DFT results

When tetragonal Ba3ZnP2S(110) (P4/mmm, tetragonal) (thickness t = 16.5 Å) is calculated with PBEsol, the electron affinity is 2.27 eV.